DFT results

orthorhombic Sc2TiSi (space group Pbcm, no. 57)
functional: DFT (r2SCAN)
formation energy from the elements: -0.54 eV atom⁻¹